Computed values

HSE06 predicts that an O vacancy with added 2 H near the interface of Si4O5N2 on Si(001) (0.6 Å into the Si from interface 2) (remark: one site in one model) has a net spin polarization N↑ − N↓ in charge state 0 of 0.00 μB.
HSE06 gives substitutional C on the Si site near the interface of SiO$_2$ on the polar faces of 4H-SiC, model 3 (1.6 Å into the 4H-SiC from interface 2, the C face, (000-1), of 4H-SiC against SiO2, at a site bonded to 4 C) (remark: one site in one model) a net spin polarization N↑ − N↓ in charge state +2 of 0.00 μB, a shortest bond length of the C atom, to C, charge state +2 of 1.462 angstrom and an IAO-based partial atomic charge on C at total charge +2 of 0.10 e.
HSE06 gives N on O's site near the interface of amorphous HfO2 on amorphous InGa3Zn2O8 (1.9 Å into the amorphous HfO2 from interface 1, at a site bonded to 3 Hf + 1 Zn) (remark: one site in one model) a net spin polarization N↑ − N↓ in charge state +2 of 1 μB, a minimum bond length at the N atom (N–O bond), charge state +2 of 1.344 angstrom, an IAO-based partial atomic charge on N at total charge +2 of -0.46 e and a largest atomic Hirshfeld spin population, on N, charge state +2 of 0.59 μB.
HSE06 predicts that V_O–S complex near the a-Al$_2$O$_3$/a-In$_3$GaZn$_2$O$_8$ interface (0.4 Å into the amorphous In3GaZn2O8 from interface 1) (remark: one site in one model; the passivant doesn't stay bonded at the defect; its depth differs with its charge) has a net spin polarization N↑ − N↓ in charge state +5 of 1 μB, a minimum bond length at the S atom (S–O bond), charge state +5 of 1.504 angstrom, an IAO-based partial atomic charge on S at total charge +5 of 1.24 e and a largest atomic Hirshfeld spin population, on S, charge state +5 of 0.53 μB.
HSE06 predicts that a regular Si–Si bond with 2 extra F near the interface of SiO$_2$ on Si$_{0.75}$Ge$_{0.25}$(001) strained to the silicon lattice (1.5 Å into the Si0.75Ge0.25 from interface 1) (remark: one site in one model) has a net spin polarization N↑ − N↓ in charge state +1 of 1 μB and a largest atomic Hirshfeld spin population, on Ge, charge state +1 of 0.50 μB.
HSE06 predicts that Sb_Se point defect in suspended monolayer 1T-SnSe$_2$ (remark: such sites, shapes and spins missed their lab check) has a spin magnetic moment per supercell, charge state +2 of 1 μB, a d$_{min}$(Sb–Se) in charge state +2 of 2.55 angstrom, a Δz of Sb above the outermost atomic plane (q = +2) of 0.88 angstrom, a Bader partial charge on the Sb atom, cell charge +2 of 0.69 e, a spin magnetic moment per supercell, charge state +1 of 0.0 μB and a d$_{min}$(Sb–Se) in charge state +1 of 2.59 angstrom.
HSE06 predicts that an ordinary As-As bond with an additional chlorine atom close to the interface between an Al$_2$O$_3$ overlayer and As-terminated In$_{0.5}$Ga$_{0.5}$As(001) (1.2 Å into the In0.5Ga0.5As from interface 1, the upper As-terminated (001) face of In0.5Ga0.5As against Al2O3) (remark: one site in one model; the passivant doesn't stay bonded at the defect) has a net spin polarization N↑ − N↓ in charge state 0 of 1 μB, a minimum bond length at the Cl atom (Cl–Al bond), charge state 0 of 2.185 angstrom, an IAO-based partial atomic charge on Cl at total charge 0 of -0.30 e and a largest atomic Hirshfeld spin population, on As, charge state 0 of 0.68 μB.
HSE06 gives a near-interface Ge vacancy in GeO$_2$/Ge(001) (0.1 Å into the amorphous GeO2 from interface 2, at a site bonded to 1 Ge + 3 O) (remark: one site in one model) a net spin polarization N↑ − N↓ in charge state 0 of 0.00 μB and a closest O···Ge approach across the vacancy at charge state 0 of 1.78 angstrom.
HSE06 gives a V_N–2H complex near the Al$_2$O$_3$/GaN(0001) interface (1.5 Å into the GaN from interface 1, the Ga face, (0001), of GaN against Al2O3) (remark: one site in one model) a net spin polarization N↑ − N↓ in charge state +2 of 1 μB and a largest atomic Hirshfeld spin population, on Ga, charge state +2 of 0.27 μB.
HSE06 predicts that O_i near the a-HfO$_2$/a-In$_3$GaZn$_2$O$_8$ interface (1.4 Å into the amorphous HfO2 from interface 2, bonded to 2 Hf + 1 O at charge 0, bonded to 2 Hf + 1 Zn at charge -2) (remark: one site in one model) has a net spin polarization N↑ − N↓ in charge state 0 of 0.00 μB, a shortest bond length of the O atom, to O, charge state 0 of 1.434 angstrom and an IAO-based partial atomic charge on O at total charge 0 of -0.39 e.
HSE06 gives H_i in the interfacial region of Al$_2$O$_3$ on Si(001) (0.1 Å into the Si from interface 1, the upper (001) face of Si against Al2O3, bonded to 1 O at charge +1, bonded to 1 Si at charge -1) (remark: one site in one model) a net spin polarization N↑ − N↓ in charge state +1 of 0.00 μB, a minimum bond length at the H atom (H–O bond), charge state +1 of 0.979 angstrom and an IAO-based partial atomic charge on H at total charge +1 of 0.42 e.
HSE06 predicts that interstitial O near the interface of amorphous HfO2 on amorphous InGaZn4O7 (5.1 Å into the amorphous InGaZn4O7 from interface 2, bonded to 2 Ga + 2 Zn at charge 0, bonded to 2 Ga + 2 Zn at charge -2) (remark: one site in one model; the defect moves or rebonds away from this site) has a net spin polarization N↑ − N↓ in charge state -2 of 0.00 μB, a minimum bond length at the O atom (O–Ga bond), charge state -2 of 1.931 angstrom and an IAO-based partial atomic charge on O at total charge -2 of -0.98 e.
HSE06+D3(BJ) predicts that interstitial oxygen near the interface between amorphous Al$_2$O$_3$ and monolayer MoS$_2$ (2.1 Å into the amorphous Al2O3 from interface 1, bonded to 1 Al + 1 O at charge +2, bonded to 2 Al + 1 H at charge -2) (remark: one site in one model) has a net spin polarization N↑ − N↓ in charge state +2 of 0.00 μB, a shortest bond length of the O atom, to O, charge state +2 of 1.480 angstrom and an IAO-based partial atomic charge on O at total charge +2 of -0.46 e.
HSE06 predicts that interstitial H near the interface of HfO2/SiO2 on Si(001) (model 2) (0.6 Å into the Si from interface 4, the lower (001) face of Si against SiO2, bonded to 1 O at charge +1, bonded to 1 Hf + 1 Si at charge -1) (remark: one site in one model; its depth differs with its charge) has a net spin polarization N↑ − N↓ in charge state -1 of 0.00 μB, a minimum bond length at the H atom (H–Si bond), charge state -1 of 1.465 angstrom and an IAO-based partial atomic charge on H at total charge -1 of -0.19 e.
HSE06 gives substitutional silicon (Si_Al) near the interface in an amorphous Al$_2$O$_3$-on-SiO$_2$ stack, both layers amorphous (1.7 Å into the amorphous Al2O3 from interface 2, at a site bonded to 4 O) (remark: one site in one model) a net spin polarization N↑ − N↓ in charge state 0 of 1 μB, a minimum bond length at the Si atom (Si–O bond), charge state 0 of 1.607 angstrom, an IAO-based partial atomic charge on Si at total charge 0 of 1.78 e and a largest atomic Hirshfeld spin population, on Al, charge state 0 of 0.28 μB.
HSE06 gives oxygen-vacancy–nitrogen complex near the amorphous HfO$_2$/amorphous SiO$_2$ interface (model no. 2) (1.0 Å into the amorphous HfO2 from interface 1) (remark: one site in one model) a net spin polarization N↑ − N↓ in charge state +1 of 0.00 μB, a minimum bond length at the N atom (N–O bond), charge state +1 of 1.496 angstrom and an IAO-based partial atomic charge on N at total charge +1 of -0.58 e.